r²SCAN+D3(BJ) run on Zr2VSe6 in R-3, sheet, 2 layers finished: average nearest-neighbour interatomic distance = 2.576 Å, thickness d from the bottommost to the topmost atom = 9.262 Å, average interlayer distance d = 6.145 Å
DFT-PBEsol run on tantalum ruthenium oxide (TaRuO4) in I41md (remark: doubtful) finished: lowest optical-branch frequency at the BZ center (negative for an imaginary mode) = 129.0 cm⁻¹